## antiparallel bilayer of SnSe2 on HfSe2 in AbC CbA stacking, sites lettered from the bottom, anions in capitals, strained to a common lattice
HSE06-D3(BJ) on r2SCAN+rVV10 geometries results
remark: not checked against measurements; sensitive to the layer spacing, which this method didn't relax
energy relative to AbC AcB stacking: 125.98 meV per unit cell